DFT results

compound & case & functional & remark & result \\
\hline
Si(100)-(2×1), with one F on each dimer atom & etch step (*Si)2(*SiF)SiF + MeOH(g) → (*Si)2(*SiF)Si(OCH3) + HF(g) (MeOH replacing F), 1.18 nm² cell & rev-vdW-DF2//r2SCAN+rVV10 & r2SCAN+rVV10 missed its lab check on barriers & barrier height ΔE‡ above the adsorbed pre-reaction complex 0.71 eV; E(TS) − E(separated reactants) 0.20 eV; E(TS) − E(adsorbed products) 0.64 eV; overall reaction barrier, taken as the greatest climb from any state to a later one on the energy profile including desorption 0.71 eV \\
amorphous SiO2 with 4.1 OH per nm² & reaction O-H* + benzaldehyde → O-(benzaldehyde·H)*, 1.45 nm² cell & optB88-vdW//r2SCAN+rVV10 & r2SCAN+rVV10 missed its lab check on barriers; one patch of a glass that a learned potential made; the slab has a lower form & barrier height measured from the adsorbed state 1.35 eV; apparent barrier (transition state vs. separated reactants) -0.18 eV \\
Si(001)-(2×1):H & reaction SnCl2(g) + H* → SnHCl2* (insertion in a surface bond) at a surface Ge atom next to Ge, 2.36 nm² supercell & HSE06-D3(BJ)//r2SCAN+rVV10 & not checked against measurements & intrinsic activation energy (adsorbed state to transition state) 1.43 eV; ΔE‡ relative to separated reactants 0.61 eV; backward energy barrier 1.45 eV; effective barrier (largest climb from any state to a later one along the reaction path) 1.43 eV \\
amorphous Al2O3 with 7.2 OH per nm² & reaction C4H12NOSi* + H2O → C4H13NOSi + OH* at a full inhibitor layer of bis(dimethylamino)dimethylsilane (bound by SiMe2(NMe2)2 + H* → SiC4H12N* + C2H7N; 1.8 per nm²), 1.11 nm² cell & rev-vdW-DF2//r2SCAN+rVV10 & r2SCAN+rVV10 missed its lab check on layers' densities and losses; one patch of a glass that a learned potential made; the slab has a lower form & barrier height measured from the adsorbed state 1.14 eV; apparent barrier (transition state vs. separated reactants) 0.44 eV; ΔE$_{r}$ for forming the adsorbed products from the non-interacting reactants 0.43 eV; net reaction energy with reactants and products at infinite separation 0.95 eV; energy required to desorb the gaseous product 0.51 eV \\
non-crystalline Si$_{3}$N$_{4}$ with 4.3 surface NH$_{2}$ and 4.3 surface NH per square nanometer & reaction N-H* + TaCl5 → N-TaCl4* + HCl, 1.16 nm² supercell & optB88-vdW//r2SCAN+rVV10 & r2SCAN+rVV10 missed its lab check on barriers; includes a surface proton's move; its edge-sharing tetrahedra may be unusually reactive; one patch of a glass that a learned potential made; the slab has a lower form & barrier height measured from the adsorbed state 0.97 eV \\